r2SCAN+U+rVV10 run on InCrF₄ (indium chromium fluoride) in No. 12 finished: average net Bader charge per In atom = 0.91 e, average net Bader charge per Cr atom = 2.04 e, average net Bader charge per F atom = -0.74 e
r2SCAN meta-GGA run on filled beta-Mn-type Mo₃NRh₂ finished: average net Bader charge per Mo atom = 0.93 e, average net Bader charge per Rh atom = -0.63 e, average net Bader charge per N atom = -1.51 e
r2SCAN meta-GGA run on Na3Mn2InSe6 in C2/m finished: average net Bader charge per Na atom = 0.85 e, average net Bader charge per Mn atom = 1.23 e, average net Bader charge per In atom = 1.28 e, average net Bader charge per Se atom = -1.05 e
r2SCAN+rVV10 run on Ge₂Ni₁₁Te₄ in No. 99 finished: average net Bader charge per Ni atom = -0.02 e, average net Bader charge per Ge atom = 0.19 e, average net Bader charge per Te atom = -0.05 e
r2SCAN meta-GGA run on K₃Mg₂CdH₉ (potassium magnesium cadmium hydride) in No. 164 finished: average net Bader charge per K atom = 0.79 e, average net Bader charge per Mg atom = 1.65 e, average net Bader charge per Cd atom = 0.79 e, average net Bader charge per H atom = -0.72 e
r2SCAN meta-GGA run on Ra₄Ni₃CoS₈ (radium nickel cobalt sulfide) in No. 38 finished: average net Bader charge per Ra atom = 1.52 e, average net Bader charge per Ni atom = 0.74 e, average net Bader charge per Co atom = 0.88 e, average net Bader charge per S atom = -1.15 e
r2SCAN meta-GGA run on Ag5In2O6 in P-31m finished: average net Bader charge per Ag atom = 0.58 e, average net Bader charge per In atom = 1.97 e, average net Bader charge per O atom = -1.14 e
r2SCAN+rVV10 run on Sr3As14 in P21/c finished: average net Bader charge per Sr atom = 1.50 e, average net Bader charge per As atom = -0.32 e